| Compound | Space group | Functional | Computed optical absorption onset relative to Eg [eV] | Photon energy at which the direct absorption coefficient reaches 10 μm⁻¹ [eV] | Linear absorption coefficient (direct transitions, 589 nm) [per μm] | Ideal PCE at 0.5 μm absorber thickness (direct transitions only) [%] |
|---|---|---|---|---|---|---|
| InIrSe3 | C2/m, No. 12 | r2SCAN shifted to the HSE06 gap | 0.64 | 1.96 | 21 | 15.9 |
| Na4HgSb2 | R-3m, No. 166 | r2SCAN+rVV10 shifted to the HSE06 gap | 0.56 | 2.33 | 3.5 | 18.4 |